First-principles data

We ran r2SCAN on a substitutional Cu impurity at the Hf site in monoclinic HfO₂ (net spin 2 μB at charge -1 and 1 μB at charge -2, in a metastable form at charge -2) (remark: the spin is unsure) and found that its mass-weighted displacement ΔQ between the charge states (-1/-2) is 1.93 amu^½ Å and its largest displacement of an atom between the charge states (-1/-2) is 0.14 Å.